{"formula": "aqueous half-reaction [Fe(CN)5(H2O)]²⁻ + e⁻ ⇌ [Fe(CN)5(H2O)]³⁻", "case": "ligand, in any protonation state: cyanide", "xc": "PBE0-D3(BJ)/SMD//B3LYP-D4 with no outer waters and a literature proton hydration energy", "remark": "the same calculation in ωB97M-V/SMD missed its lab check; the method's mean absolute error on like measurements is 0.38 V; a species may have a lower form", "standard reduction potential vs SHE [V]": -0.09}
{"formula": "reaction Ga(OH2)(g) + e⁻ → Ga⁻(g) + H2O⁺(g) + e⁻", "xc": "PBE0-D3(BJ)//ωB97X-D3(BJ)", "remark": "not checked against measurements; an atom's spin-orbit lowering may be too small", "thermochemical threshold energy at 0 K [eV]": 12.29}
{"formula": "gas-phase reaction Y(NCO)3 → Y(NCO)2 + NCO", "xc": "a collision-limit estimate on CCSD(T)//PBE0-D3(BJ)", "remark": "not checked against measurements", "log10 of an upper bound on the high-pressure rate constant in s⁻¹ (200 °C)": -38.0, "log10 of an upper bound on the high-pressure rate constant in s⁻¹ (300 °C)": -28.0, "log10 of an upper bound on the high-pressure rate constant in s⁻¹ (400 °C)": -21.1}
{"formula": "gas-phase dissociative electron attachment e⁻ + Zr(OMe)3(SMe) → Zr(OMe)3⁻ + SMe", "xc": "B2GP-PLYP-D3(BJ)//ωB97X-D3(BJ)", "remark": "not checked against measurements", "thermochemical threshold energy at 0 K [eV]": 3.41}
{"formula": "bare tungsten(110)", "case": "(dimethylamino)trimethylsilane adsorbed, 1.13 nm² surface unit cell", "xc": "r2SCAN+rVV10", "molecular adsorption energy (negative if bound) [eV]": -1.38}
{"formula": "amorphous SiO2 with a surface OH density of 4.1 nm⁻²", "case": "C atom (in C5H13O2Si; bonded to 3 H and O; one of 2 alike) of the adsorbed product of the step O-H* + Si(nPr)(OMe)3 → O-Si(nPr)(OMe)2* + MeOH, adsorbate coverage of 0.69 per nm²", "xc": "r2SCAN ΔSCF on r2SCAN+rVV10 geometries", "remark": "its lab check passed, but had no case like this; one small patch, and a learned potential made the glass; the surface is metastable, as it has a lower form; the product may have lower forms", "core-level C 1s binding energy (from the vacuum level of the adsorbate-free surface, calibrated to one measured line) [eV]": 292.52}
{"formula": "elementary step CHCHN* + * → C2H2* + N* on NiSi2(111) with Si termination", "xc": "r2SCAN+rVV10//rev-vdW-DF2", "remark": "not checked against measurements", "reaction energy (each species adsorbed separately) [eV]": 1.35}
{"formula": "Tl–Pb pair (neutral atoms, isolated)", "case": "lowest-energy electronic state found", "xc": "scalar-relativistic r2SCAN", "energy of the next electron configuration found above the lowest (0.5 Å apart) [eV]": 0.23, "energy of the next electron configuration found above the lowest (0.8 Å apart) [eV]": 0.08, "energy of the next electron configuration found above the lowest (0.9 Å apart) [eV]": 0.67, "energy of the next electron configuration found above the lowest (1.3 Å apart) [eV]": 0.22, "energy of the next electron configuration found above the lowest (2 Å apart) [eV]": 0.43, "energy of the next electron configuration found above the lowest (2.2 Å apart) [eV]": 0.14}
{"formula": "hexagonal tungsten carbide WC", "sg": "#187", "case": "Ru dissolved, chemical-potential range limited by precipitation of the pure elements or by vacancies forming spontaneously, without other compounds as competing phases", "xc": "PBEsol on r2SCAN geometries", "remark": "not checked against measurements", "equilibrium activation energy of diffusion as an interstitial, from its most stable site (W-rich) [eV]": 10.37, "equilibrium activation energy of diffusion as an interstitial, from its most stable site (C-rich) [eV]": 10.87}
{"formula": "CH3NCH2 on the Si-terminated PtSi(011) surface (axes b < a < c)", "xc": "optB88-vdW//rev-vdW-DF2", "remark": "the same calculation in rev-vdW-DF2 missed its lab check", "adsorption energy (negative if bound) [eV]": -1.97, "formation energy (against CH4(g), NH3(g) and H2(g)) [eV]": 1.08}
{"formula": "unsupported 8-cation-layer HfO2 (100) slab cleaved from the tetragonal P42/nmc phase", "case": "Miller indices referred to a 3.6 × 3.6 × 5.2 Å cell, NH substituted for O, 1 per 37 Å² surface cell on each side", "xc": "one-shot HSE06 on r2SCAN+rVV10 orbitals and geometries", "remark": "not checked against measurements; the film left that phase as it relaxed, and what it became depends on the search; sensitive to the arrangement of H; the k-mesh can miss a band edge", "ionisation energy (mean of both faces) [eV]": 5.94, "electron affinity (mean of both faces) [eV]": 1.05, "theoretical band gap (counting any surface states) [eV]": 4.89}
{"formula": "gas-phase dissociative ionization e⁻ + BMeF → BMe + F⁺ + 2 e⁻", "xc": "CCSD(T)//ωB97X-D3(BJ)", "remark": "not checked against measurements", "thermochemical threshold energy at 0 K [eV]": 23.18}
{"formula": "fcc Rh", "case": "V(Rh)-Au(Rh) pair, in the energetically most favorable arrangement on its migration route", "xc": "DFT (PBEsol)", "remark": "this method missed its lab check", "lowest principal value of the elastic dipole (positive if it expands the crystal) [eV]": -3.7, "middle principal value of the elastic dipole (positive if it expands the crystal) [eV]": -2.7, "highest principal value of the elastic dipole (positive if it expands the crystal) [eV]": -2.1}
{"formula": "Ti at the Mo(110)/TiN(001) coincidence interface", "case": "1 solute per 0.84 nm², 12:10 surface unit cell match, twist angle 26.2°, TiN strain -1.9% and -4.1%", "xc": "RPBE", "remark": "the same calculation in r2SCAN missed its lab check; an idealized interface, with no sites tried inside the TiN; the fracture surfaces are metastable", "Rice-Wang change in the work of separation per solute atom (negative if embrittling) (solute on the TiN fracture surface) [eV]": 3.54}
{"formula": "an isolated pair of neutral Ne and As atoms", "case": "lowest electronic state found, relative to the separate atoms", "xc": "scalar-relativistic PBE0", "remark": "not checked against measurements", "interaction energy (0.45 Å apart) [eV]": 907.8, "interaction energy (0.5 Å apart) [eV]": 669.5, "interaction energy (0.6 Å apart) [eV]": 391.3, "interaction energy (0.7 Å apart) [eV]": 237.9, "interaction energy (0.8 Å apart) [eV]": 142.0, "interaction energy (0.9 Å apart) [eV]": 84.69}
{"formula": "monoclinic intermetallic Al8Mo3", "sg": "#12", "case": "V_Al-V_Mo divacancy, unit cell angle β = 101°", "xc": "RPBE + transition-state theory with r2SCAN vibrations", "remark": "the same calculation in r2SCAN missed its lab check on diffusion in compounds; a lower path may exist; uses lower magnetic states in which it wasn't relaxed", "log10 of the defect's own diffusion coefficient in cm²/s at 300 °C (along c)": -29.9}
{"formula": "orthorhombic intermetallic CaIrIn4", "sg": "#51", "case": "r2SCAN-relaxed structure, b < c < a", "xc": "r2SCAN + SOC + Boltzmann transport with a constant mean free path", "remark": "the same calculation in r2SCAN missed its lab check", "apparent carrier density from the size of the mean Hall coefficient at 295 K [×10²² cm⁻³]": 1.07, "Hall mobility at 295 K per nm of mean free path [cm²/(V s)]": 1.85}
{"formula": "phosphosilicate glass with one P to eight Si (modelled as Si32P4O74)", "case": "reaction P=O + NH3 → P(NH2)-OH of one molecule with one P=O bond, at one 1.45 Å bond picked for a low transition state and for a low product, with the attacked P bonded to 4 O, and the double bond's O to 1 P", "xc": "r2SCAN+rVV10", "remark": "barely checked against measurements; the glass is a bond-switching model; probably about 0.2 eV too low, to judge by coupled cluster on molecules", "transition-state energy (relative to the free gas and the empty glass) [eV]": 1.23}
{"formula": "surface reaction RuH2(PF3)4_ads → RuH2(PF3)3_ads + PF3_ads on RuAl(100), Al termination", "xc": "optB88-vdW//rev-vdW-DF2", "remark": "this method puts whole depositions too far uphill; an adsorbate has partly split", "reaction energy (each species adsorbed separately) [eV]": -2.46}
{"formula": "reaction MoCp(CO)2(NO)* → MoCp(CO)2* + NO* on Mo(110) precovered with 11.4 H per nm²", "case": "1.75 nm² surface supercell", "xc": "harmonic transition-state theory on optB88-vdW//rev-vdW-DF2", "remark": "the same calculation in rev-vdW-DF2 missed its lab check on clean surfaces' barriers; an adsorbed state may be short-lived; only an estimate, as no saddle converged; may be too fast, as any rise to the separated fragments isn't counted", "log10 of the forward rate constant in s⁻¹ (200 °C)": 6.5, "log10 of the forward rate constant in s⁻¹ (300 °C)": 7.7, "log10 of the forward rate constant in s⁻¹ (400 °C)": 8.5}
{"formula": "F_i in the Ru(0001)/a-SiO2/Ru(0001) stack with 1.1 excess O per nm²", "case": "3.5 Å deep in the electrode from interface 2, areal density 10.5×10¹³ cm⁻²", "xc": "LAK", "remark": "one site in one model", "Bader charge of the F atom [e]": -0.71}
{"formula": "amorphous Al2O3 with 7.2 OH per nm²", "case": "surface Al atom (bonded to 5 O, and to F of the adsorbate; 2.0 Å below the adsorbate-free surface's top heavy atom) beside intact adsorbed SiMe3F, coverage 0.90 per nm²", "xc": "PBEsol ΔSCF on r2SCAN+rVV10 geometries", "remark": "its lab check passed, but had no case like this; one small patch, and a learned potential made the glass; the surface is metastable, as it has a lower form", "core-level Al 2p3/2 binding-energy shift (relative to the substrate's own line) [eV]": 0.88}
{"formula": "diamond cubic Si", "sg": "#227", "case": "H(i)-Ag(Si) pair, total magnetic moment 2 μB for q = 0 and 1 μB for q = -1", "xc": "HSE06 + one-dimensional multiphonon theory", "remark": "the spin is unsure; from an extrapolated curve; such values missed their lab check badly, and real capture can be far faster", "direct multiphonon capture cross-section at 300 K (electron capture at charge 0) [cm²]": 1.3e-17, "direct multiphonon capture cross-section at 150 K (electron capture at charge 0) [cm²]": 6.4e-19, "direct multiphonon capture cross-section at 450 K (electron capture at charge 0) [cm²]": 5.5e-17, "direct multiphonon capture coefficient at 300 K (electron capture at charge 0) [cm³/s]": 2.7e-10, "activation energy of the capture cross-section near 300 K (electron capture at charge 0) [eV]": 0.10}
{"formula": "diamond-cubic Ge", "case": "point defect N(Ge)", "xc": "DD-RSH-CAM", "remark": "an unsure finite-size correction; spin-orbit coupling matters here, and is left out; may be too deep; a less sure level; this method missed its lab check", "transition level above valence band (0/-1) [eV]": 0.14, "transition level below conduction band (0/-1) [eV]": 0.57}